First-principles data

With r2SCAN+rVV10, we obtain for the reaction Mo(CO)6 → Mo(CO)5* + CO at a full inhibitor layer of methanesulfonic acid (bound by MeSO3H + NH2* → CH3SO3* + NH3; 3.4 per nm²), less one molecule per cell, on amorphous Si3N4 with 4.3 NH2 and 4.3 NH per nm² (1.16 nm² cell) (remark: one patch of a glass that a learned potential made; the slab has a lower form) a reacting Mo-N distance at the transition state of 3.16 Å and a reacting Mo-C distance at the transition state of 2.92 Å.
With r2SCAN+rVV10, we obtain for the reaction Mo(NMe2)4 → Mo(NMe2)3* + NMe2* (Mo(NMe2)4 = tetrakis(dimethylamido)molybdenum) at a full inhibitor layer of (dimethylamino)trimethylsilane (bound by SiMe3(NMe2) → SiC5H14N* + ½ H2; 2.0 per nm²), less one molecule per cell, on bare (110) face of tungsten (1.48 nm² cell) a reacting Mo-N distance at the transition state of 3.19 Å, a reacting Mo-W distance at the transition state of 2.84 Å and a reacting N-W distance at the transition state of 3.57 Å.